{"formula": "GaAs", "sg": "F-43m, No. 216", "case": "arsenic vacancy in the core of the 30° As-core Shockley partial, Burgers vector 1/6⟨112⟩, line along ⟨110⟩, glide plane (111), core structure: glide set, with its core atoms paired along the line, one defect per 16.0 Å of line", "xc": "r2SCAN", "lowest-energy site to core center distance (q = -1) [Å]": 1.0, "Voronoi excess volume, before segregation, of its most favourable core site at charge -1 [%]": 5.3}